Simulation summary

freestanding Hf0.5Zr0.5O2 membrane with (001) faces and 2 cation layers, derived from the tetragonal P42/nmc polymorph, 3.6 x 3.6 x 5.2 Å reference cell for hkl, interleaved Hf and Zr planes, top and bottom surfaces each with 2 H2O adsorbed per 26 Å² cell by r²SCAN+rVV10 (remark: not checked against measurements; it may have no barrier to the lower form; only metastable) -> surface stress along the cell's 5.06 Å edge (positive if tensile) -2.03 N/m, surface stress perpendicular to the cell's 5.06 Å edge (positive if tensile) -0.67 N/m, magnitude of the shear surface stress along the cell's 5.06 Å edge 0.94 N/m
polar o-phase (Pca21) ZrO2 (100) film with 3 layers of metal ions and vacuum on both sides, bulk P ∥ c, clean slab by r²SCAN+rVV10 (remark: not checked against measurements; it may have no barrier to the lower form; only metastable) -> surface stress along the cell's 5.06 Å edge (positive if tensile) -0.79 N/m, surface stress perpendicular to the cell's 5.06 Å edge (positive if tensile) 0.10 N/m, magnitude of the shear surface stress along the cell's 5.06 Å edge 3.66 N/m